Calculated properties

| Crystal | Space group | Method | Elastic constant (C11) [GPa] | Elastic constant (C12) [GPa] | Elastic constant (C44) [GPa] |
|---|---|---|---|---|---|
| cubic SmN | Fm-3m | r2SCAN | 319 | 77.0 | 109 |